DFT results

compound; space group; system; functional; remark; result
Co4Cu3; I4/mmm, #139; uniaxial [100] strain of -3%; DFT-HSE06; doubtful: the cells may be in different spin or electronic states, so their differences needn't come from the stated change; "density of states within about 0.2 eV of the Fermi energy 0.264 states/eV per atom; spin polarization near the Fermi level -28.65 %; max. atomic spin moment ms 2.049 μ_B"
V7Mn; I4/mmm, #139; -; DFT-r2SCAN; -; "density of states within about 0.2 eV of the Fermi energy 1.361 states/eV per atom; elastic constant C11 233.4 GPa; elastic constant C12 232.6 GPa; elastic constant C13 154.0 GPa; elastic constant C33 301.8 GPa; elastic constant C44 -0.73 GPa"
BaZnPb2; I4/mmm, #139; -; DFT-HSE06; -; density of states within about 0.2 eV of the Fermi energy 0.404 states/eV per atom
InSnSb; F-43m; -; r2SCAN+D3(BJ); -; "density of states within about 0.2 eV of the Fermi energy 0.644 states/eV per atom; mean Fermi velocity ⟨vF⟩ 9.843 10⁵ m/s"
Nb8Re; I4/mmm, #139; at p = 16 GPa; optB88-vdW; -; density of states within about 0.2 eV of the Fermi energy 1.005 states/eV per atom
Pt2AuCu2Pd3; C2/m, #12; uniaxial [010] strain of +3.6%; N12; -; density of states within about 0.2 eV of the Fermi energy 0.776 states/eV per atom
VNi2Te6; C2/m, #12; at p = 3 GPa; HSE06+D3(BJ); -; "density of states within about 0.2 eV of the Fermi energy 0.301 states/eV per atom; spin polarization near the Fermi level 40.61 %; max. atomic spin moment ms 2.018 μ_B"
Ca2WInO6; Fm-3m, #225; -; TM; doubtful: the average over energy may be far from the value at the Fermi level itself, and can even change the other way; density of states within about 0.2 eV of the Fermi energy 0.715 states/eV per atom
RuIrAg3Al5; Cm, #8; -; vdW-DF-C09; -; density of states within about 0.2 eV of the Fermi energy 0.317 states/eV per atom
Co3Ir2Si5; P4/mmm, #123; -; mBEEF; -; "density of states within about 0.2 eV of the Fermi energy 0.293 states/eV per atom; spin polarization near the Fermi level -7.72 %; max. atomic spin moment ms 0.884 μ_B"
MgHf2Pt4Zn; R-3m; -; rev-vdW-DF2; -; density of states within about 0.2 eV of the Fermi energy 0.495 states/eV per atom
In2ZnSiO4; C2/m, #12; +1.5% equibiaxial strain in (001); SCAN+rVV10; -; density of states within about 0.2 eV of the Fermi energy 0.024 states/eV per atom
Zn3NbAu4; P4/mmm, #123; -; HISS; -; density of states within about 0.2 eV of the Fermi energy 0.344 states/eV per atom
Pd6Si; P4/mmm, #123; at p = 6 GPa; DFT-PBEsol; -; density of states within about 0.2 eV of the Fermi energy 0.597 states/eV per atom
W3Mo2Ru3; Pm, #6; at p = 20 GPa; DFT (LDA); -; density of states within about 0.2 eV of the Fermi energy 0.950 states/eV per atom
Rh2Pd3; R-3m, #166; uniaxial [1-100] strain of +0.8%; DFT-PBEsol; -; "density of states within about 0.2 eV of the Fermi energy 1.710 states/eV per atom; strain energy 0.625 meV per atom; σ (uniaxial, tension positive) 1.991 GPa"
MgCo6GaC2; Fm-3m, #225; uniaxial [111] strain of -1.5%; DFT-r2SCAN; -; "density of states within about 0.2 eV of the Fermi energy 0.481 states/eV per atom; spin polarization near the Fermi level 26.91 %; max. atomic spin moment ms 0.959 μ_B"
MgScAg2; P4/mmm, #123; -; optB88-vdW; -; "density of states within about 0.2 eV of the Fermi energy 0.611 states/eV per atom; mean Fermi velocity ⟨vF⟩ 5.447 10⁵ m/s"
Sc3Ru2Pt; P4/mmm, #123; -; WC; -; density of states within about 0.2 eV of the Fermi energy 0.443 states/eV per atom
Ti2InN; P63/mmc, #194; -; WC; -; density of states within about 0.2 eV of the Fermi energy 0.560 states/eV per atom
ReCr5; Cmmm; -; DFT-r2SCAN; -; density of states within about 0.2 eV of the Fermi energy 0.840 states/eV per atom
Ta4NbW5; P4/mmm; -; DFT-r2SCAN; -; density of states within about 0.2 eV of the Fermi energy 0.693 states/eV per atom
CuPt3Au3In3; P3m1, #156; -; DFT-r2SCAN; -; density of states within about 0.2 eV of the Fermi energy 0.335 states/eV per atom
SrMg2Au2Si2; R-3m; -; DFT-PBEsol; -; density of states within about 0.2 eV of the Fermi energy 0.209 states/eV per atom